Compound; Case; Functional; Remark; Single-point removal energy of neutral Hf with no geometry optimization [eV]
amorphous HfO2, OH-terminated at 6.7 per nm²; recoil ejection of Hf from the surface, outward normal impulse on the hafnium atom, bound to the surface via 7 oxygen neighbors and recessed 4.27 Å from the highest atom, 1.19 nm² simulation cell at 0 K; PBEsol on r2SCAN geometries; "not checked against measurements; a learned potential made the glass"; 24.66